DFT results

Calculations on orthorhombic B4 Ni1 Y1 (space group Cmmm) with a sum over the Fermi surface (r2SCAN on LDA's structure, without spin-orbit coupling) yield a ρλ figure of merit along the least favorable axis of 21.0 10⁻¹⁶ Ω m² and a charge-current spin polarization P_j (majority spin positive) of 0.0 %.
Calculations on monoclinic ordered Ta0.5Nb0.5Te2 (space group P2/m) with a sum over the Fermi surface (r2SCAN on LDA's structure, without spin-orbit coupling) yield a ρλ figure of merit along the least favorable axis of 27.4 10⁻¹⁶ Ω m² and a charge-current spin polarization P_j (majority spin positive) of 0.0 %.
With r2SCAN+D4, we obtain for RhTe3 (space group C2/m) a ρλ figure of merit along the least favorable axis of 297.4 10⁻¹⁶ Ω m² and a plasma frequency ratio (largest/intermediate) of 3.5.
Calculations on orthorhombic Al4 Ni1 Y1 (space group Cmcm) with a sum over the Fermi surface (r2SCAN on LDA's structure, without spin-orbit coupling) yield a ρλ figure of merit along the least favorable axis of 32.0 10⁻¹⁶ Ω m² and a charge-current spin polarization P_j (majority spin positive) of 0.0 %.